Computed values

[HSEsol] AlCr2O6Y (R3, rhombohedral): VRH shear modulus G = 106.1 GPa, Young's modulus (Voigt–Reuss–Hill average) = 274.3 GPa, elastic modulus C11 = 381.8 GPa, elastic modulus C12 = 182.8 GPa, elastic modulus C13 = 143.2 GPa, elastic modulus C33 = 302.9 GPa
[PET-MAD-S 1.6 (machine-learned potential)] C3Ge4PbSi6 (R3m, rhombohedral): VRH shear modulus G = 50.63 GPa, Young's modulus (Voigt–Reuss–Hill average) = 129.5 GPa, elastic modulus C11 = 165.3 GPa, elastic modulus C12 = 60.48 GPa, elastic modulus C13 = 55.42 GPa, elastic modulus C33 = 211.5 GPa